tetragonal FeCoNi<sub>2</sub> (space group No. 139) by PET-OMat-S (machine-learned potential) (remark: without LO-TO splitting) → highest optical phonon frequency at Γ 275 cm-1
tetragonal GaAl<sub>4</sub>P<sub>2</sub>As<sub>3</sub> (space group No. 119) by PBEsol (remark: without LO-TO splitting) → highest optical phonon frequency at Γ 428 cm-1
UIrSb (space group F-43m) by PBEsol (remark: without LO-TO splitting) → highest optical phonon frequency at Γ 151 cm-1
orthorhombic Au<sub>2</sub>CdSiSe<sub>2</sub>Te<sub>2</sub> (space group No. 42) by SG4 (remark: without LO-TO splitting) → highest optical phonon frequency at Γ 354 cm-1
monoclinic Ni<sub>7</sub>Ga<sub>3</sub> (space group No. 12) by MACE-MPA-0 (machine-learned potential) (remark: without LO-TO splitting) → highest optical phonon frequency at Γ 253 cm-1
hexagonal SrGa<sub>2</sub> (space group No. 191), ε_[1-100] = +1.5%, uniaxial by PBEsol (remark: without LO-TO splitting) → highest optical phonon frequency at Γ 222 cm-1
tetragonal MnCo<sub>2</sub>Pd<sub>9</sub> (space group No. 123) by PBEsol (remark: without LO-TO splitting) → highest optical phonon frequency at Γ 233 cm-1
Li4SrCS (space group P-6m2) by MACE-MPA-0 (machine-learned potential) (remark: without LO-TO splitting) → highest optical phonon frequency at Γ 542 cm-1
tetragonal ZnSnO<sub>3</sub> (space group No. 140) by rigid-ion Morse (force field) (remark: without LO-TO splitting) → highest optical phonon frequency at Γ 941 cm-1
monoclinic ZnPdAg<sub>3</sub> (space group No. 8) by PET-MAD-S 1.6 (machine-learned potential) (remark: without LO-TO splitting) → highest optical phonon frequency at Γ 180 cm-1
V2C (space group P-3m1) by AM05 (remark: without LO-TO splitting) → highest optical phonon frequency at Γ 708 cm-1
cubic LiVRuSi (space group No. 216) by PBEsol (remark: without LO-TO splitting) → highest optical phonon frequency at Γ 507 cm-1
orthorhombic BaSr<sub>2</sub>Hg<sub>4</sub> (space group No. 71) by PBEsol (remark: without LO-TO splitting) → highest optical phonon frequency at Γ 117 cm-1
hexagonal CdMg<sub>5</sub> (space group No. 189) by PET-MAD-S 1.6 (machine-learned potential) (remark: without LO-TO splitting) → highest optical phonon frequency at Γ 260 cm-1
Cs2Ag2NiPdSe4 (space group Pmm2) by PET-OMat-S (machine-learned potential) (remark: without LO-TO splitting) → highest optical phonon frequency at Γ 255 cm-1
cubic Cs<sub>2</sub>SnF<sub>6</sub> (space group No. 225) by LDA (remark: without LO-TO splitting) → highest optical phonon frequency at Γ 555 cm-1